Within HSE06, interstitial H near the interface of nitrided SiO2 on Si(110) (bonded to 2 Si (charge +1) or 1 Si (charge -1), 9.4 Å into Si from interface 1) (remark: one site in one model; a metastable level; its depth differs with its charge; this method missed its lab check; includes rebonding) is found to have a charge transition level above the Si VBM for -1 → 0, at the fixed geometry of the initial charge state of 0.32 eV, a structural relaxation energy after vertical charging, q = -1 to q = 0 of 0.37 eV and a ΔQ (0/-1) of 5.4 amu^½ Å. a vacant Si site near the boundary between HfO$_{2}$ and a Si(001) substrate (1.6 Å into the Si from interface 2, the lower (001) face of Si against HfO2, at a site bonded to 4 Si) was studied in HSE06 (remark: one site in one model; includes a wider rearrangement of the stack; a charge may be bound only by the small cell; this method missed its lab check; includes rebonding), where its charge transition level above the Si VBM for -2 → -1, at the fixed geometry of the initial charge state equals 0.62 eV, its structural relaxation energy after vertical charging, q = -2 to q = -1 equals 0.40 eV and its ΔQ (-1/-2) equals 3.7 amu^½ Å. a vacant Si site near the boundary between Si$_{2}$N$_{2}$O and a Si(001) substrate (d = 5.0 Å into Si from interface 2, 4 bonded Si neighbours) was studied in HSE06 (remark: one site in one model; one charge is only metastable; a nearby site is lower; a lower state of another sort isn't counted; the carrier is trapped on other atoms nearby; this method missed its lab check; includes rebonding), where its charge transition level above the Si VBM for -1 → -2, at the fixed geometry of the initial charge state equals 1.42 eV, its structural relaxation energy after vertical charging, q = -1 to q = -2 equals 0.04 eV, its charge transition level above the Si VBM for -2 → -1, at the fixed geometry of the initial charge state equals 0.79 eV, its structural relaxation energy after vertical charging, q = -2 to q = -1 equals 0.59 eV and its ΔQ (-1/-2) equals 10.2 amu^½ Å. oxygen vacancy near the HfSiO$_{4}$/Si(001) interface (0.7 Å into amorphous HfSiO$_{4}$ from interface 2 = lower (001) Si face against HfSiO$_{4}$, 2 Hf + 1 Si coordinated site) was studied in HSE06 (remark: one site in one model; a metastable level; not converged with the cell's size; a lower structure may be missing; this method missed its lab check; includes rebonding), where its charge transition level above the Si VBM for +2 → +1, at the fixed geometry of the initial charge state equals 0.81 eV, its structural relaxation energy after vertical charging, q = +2 to q = +1 equals 0.66 eV and its ΔQ (+2/+1) equals 6.3 amu^½ Å.